First-principles data

We ran r2SCAN on Ba2F8LaNa (I-4m2, tetragonal) and found that its electron band mass is 17.00 m_0.

When double perovskite Ba2CdWO6 (Fm-3m) is calculated with r2SCAN, the mean Bader effective charge Q_B of Ba is 1.62 e, the mean Bader effective charge Q_B of Cd is 1.35 e, the mean Bader effective charge Q_B of W is 3.12 e and the mean Bader effective charge Q_B of O is -1.28 e.

When AuS2Ta (P-6m2, hexagonal) is calculated with r2SCAN, the calculated E_g is 0.00 eV.

We ran r2SCAN on Cl8Li2Mg3 (C2/m, monoclinic) and found that its mean atoms-in-molecules (AIM) basin volume for Li is 3.9 Å^3, its mean atoms-in-molecules (AIM) basin volume for Mg is 5.5 Å^3 and its mean atoms-in-molecules (AIM) basin volume for Cl is 31.4 Å^3.

When CoGaNd3S7 (P63, hexagonal) is calculated with r2SCAN (remark: 4f levels left out; 4f moments left out), the ∂E_g/∂p is -48.9 meV/GPa, the calculated ∂E_g/∂(ln V) is 3.04 eV, the calculated V(∂E_g^dir/∂V) is 3.04 eV, the fractional change in magnetic moment per fractional change in volume is -0.02 and the modulus of hydrostatic compression is 62.1 GPa.

We ran r2SCAN+rVV10 on Ag2Br6RhTl (R-3, rhombohedral) and found that its distance to the convex hull is 46 meV atom⁻¹, its E_coh is 2.89 eV per atom, its D_calc is 5.84 g/cm³ and its energy of formation including the spin-orbit interaction is -0.529 eV per atom.

We ran r2SCAN+rVV10 on In2SnTe (I-42d, tetragonal) and found that its electron density-of-states effective mass is 0.016 m_0, its effective density of states in the conduction band at 300 K is 5e+16 cm^-3, its ΔE to next CB is 1.30 eV, its hole effective mass m_h* is 0.47 m_0, its valence band DOS mass is 1.1 m_0 and its N_v at 300 K is 3e+19 cm^-3.

We ran r2SCAN+rVV10 on Ag3Br2Cl3 (Cm) and found that its mean Bader effective charge Q_B of Ag is 0.71 e, its mean Bader effective charge Q_B of Br is -0.35 e and its mean Bader effective charge Q_B of Cl is -0.47 e.